Calculated properties

Task: estimate the HSE06-D3(BJ)//r2SCAN+rVV10 result for the reaction CH3* + H* → CH4(g) (recombinative desorption) at the two atoms of the upper terrace's last dimer (Si-CH3 and Ge-H) on otherwise H-covered Si(001)-2×1 with rebonded SB steps (4.73 nm² cell) (remark: r2SCAN+rVV10 missed its lab check on barriers).
Answer: activation energy barrier (Ea) 2.54 eV and energy barrier of the reverse surface reaction, from adsorbed products 1.18 eV

Task: estimate the RPBE//rev-vdW-DF2 result for Rh(CH2CHCH2)3 adsorbed on CO-precovered Rh(111) with 5.7 CO per nm² (in-plane cell area 1.57 nm²) (remark: the same calculation in rev-vdW-DF2 missed its lab check on clean surfaces).
Answer: E_ads (negative if bound) -0.35 eV

Task: estimate the transition-state theory on rev-vdW-DF2//r2SCAN+rVV10 result for (diethylamino)trimethylsilane adsorbed on OH-terminated amorphous Al2O3 (7.2 OH nm⁻²) (in-plane cell area 1.11 nm², pressure of the gas 10 Pa) (remark: not checked against measurements; one patch of a glass that a learned potential made; the slab has a lower form).
Answer: log10 of the fractional coverage of physisorbed or chemisorbed intact molecules in equilibrium with the gas at 250 °C, not counting reactions -5.9

Task: estimate the RPBE//rev-vdW-DF2 result for the reaction Ta(N(CH3)2)2* → Ta(N(CH3)2)* + N(CH3)2* on N-terminated ε-TaN(10-11).
Answer: energy barrier for the surface reaction from the adsorbed initial state 1.01 eV

Q: What does HSE06 ΔSCF on r2SCAN+rVV10 geometries give for a surface Si atom (bonded to O and 2 Si, and to O of the adsorbate; 1.5 Å below the adsorbate-free surface's top heavy atom) beside reacted CO2 (inserted into a surface Si-Si bond) on Si(100)-(2×1), with one OH and one H on each dimer, and every OH on the same side of the row (coverage 0.85 per nm²) (remark: other products may be lower)?
A: The Si 2p3/2 BE (vs. E_vac of the adsorbate-free surface, one-point calibration to experiment) is 105.46 eV and the Si 2p3/2 CLS relative to the substrate component is 1.78 eV.

Q: What does ωB97M-V//r2SCAN+rVV10 give for the reaction O-H* + HfI4 → O-HfI3* + HI at a full inhibitor layer of butylphosphonic acid (bound by BuPO3H2 + OH* → PC4H10O3* + H2O; 3.4 per nm²) on OH-terminated amorphous SiO2 (4.1 OH nm⁻²) (A = 1.45 nm² per cell) (remark: not checked against measurements; an unconfirmed saddle; one patch of a glass that a learned potential made; the slab has a lower form)?
A: The apparent barrier (transition state vs. separated reactants) is 0.67 eV, the reaction barrier from the adsorbed state is 2.80 eV and the change in transition-state energy on inhibition, inhibited minus uninhibited, most favourable site on each surface is 1.49 eV.

Task: estimate the RPBE ΔSCF on r2SCAN+rVV10 geometries result for a surface W atom (bonded to 10 W, and to Al of the adsorbate; level with the adsorbate-free surface's top heavy atom; W-W 2.69 to 3.19 Å, W-adsorbate Al 3.19 Å) beside the adsorbed product of the step AlMe3 → AlMe2* + Me* on pristine tungsten (110) substrate (surface coverage 0.88 nm⁻²) (remark: its lab check passed, but had no case like this; the product may have lower forms).
Answer: Fermi-referenced W 4f7/2 XPS binding energy calibrated to a single measured peak 31.24 eV and W 4f7/2 CLS relative to the substrate component -0.15 eV

Q: What does scalar-relativistic LDA give for a free pair of neutral boron and cesium atoms (lowest state found, impact parameter b = 0, vs. Ecm) (remark: not checked against measurements)?
A: The minimum interatomic separation R_min in a collision at 1 eV is 1.864 Å, the minimum interatomic separation R_min in a collision at 3 eV is 1.704 Å, the minimum interatomic separation R_min in a collision at 10 eV is 1.447 Å, the minimum interatomic separation R_min in a collision at 30 eV is 1.189 Å, the minimum interatomic separation R_min in a collision at 100 eV is 0.891 Å and the minimum interatomic separation R_min in a collision at 300 eV is 0.635 Å.